formula, space group, system, functional, largest persistent d-electron local moment in the paramagnet [μB], maximum equal-time d-shell moment [μB]
Sr2PtNiO6, No. 148, "barium replacing strontium, 1 in 6", PBEsol+DMFT, 1.384, 1.624